DFT results

Calculations on a hexagonal Be3Ni2Zr(11-20) slab [P6/mmm, No. 191] with r2SCAN+rVV10 yield a surface energy of 2.73 J/m2.